| Crystal | Space group | Case | Functional | Magnetic moment of Li (in the lowest state) [μB] | Relaxation volume (in the lowest state) [Å³] | Shortest Li-Ti distance (in the lowest state) [Å] | Shortest Li-Si distance (in the lowest state) [Å] |
|---|---|---|---|---|---|---|---|
| Ti5Si3 | P63/mcm | Li migration by the vacancy mechanism, on Ti's site, paired with a vacancy of Ti | DFT (r2SCAN) | 0.0 | -8.6 | 2.56 | 2.59 |